## Zn$_{11}$Zr$_{3}$ (#71)
DFT-r2SCAN results
width of the hyperbolic frequency range: 0.00 eV
mean interband ε″ (800–2500 nm): 40

## La$_{4}$PtSi$_{3}$ (#25)
DFT-r2SCAN results
second-order elastic constant C$_{44}$: 30.1 GPa
second-order elastic constant C$_{55}$: 18.2 GPa
second-order elastic constant C$_{66}$: 45.4 GPa

## LiP$_{2}$ (#14)
DFT-r2SCAN results
r²SCAN energy gap without spin-orbit interaction: 1.34 eV

## C$_{13}$H$_{18}$O$_{2}$ (#2)
DFT-r2SCAN results
r²SCAN energy gap without spin-orbit interaction: 4.82 eV